Computed values

HSE06 (relaxed in HSE06) gives O_i in a-InGaZnO4 (site geometry at q = 0: peroxide, O(1)–Zn 1.94 Å, O(1)–In 2.19 Å, O(2)–In 2.16, 2.20, 2.30 Å, EF = EC, ½O2 reference) (remark: a learned potential made the glass; not checked against measurements, and a related check on crystals missed; one site in one model) a formation energy (charge 0) of 0.74 eV, a formation energy (charge -1) of 0.27 eV and a formation energy (charge -2) of -0.75 eV.

r²SCAN+rVV10//rev-vdW-DF2 predicts that cyclo[CH2CHCHCHCHCH]* on Ru(0001) (remark: the same calculation in rev-vdW-DF2 missed its lab check) has a formation energy (against CH4(g) and H2(g)) of 4.41 eV.

r²SCAN+rVV10//rev-vdW-DF2 predicts that Mo(111) with adsorbed Mo(CH3NCH2)(N(CH3)2) (remark: the same calculation in rev-vdW-DF2 missed its lab check) has a formation energy (against Mo(s), CH4(g), NH3(g) and H2(g)) of 1.58 eV.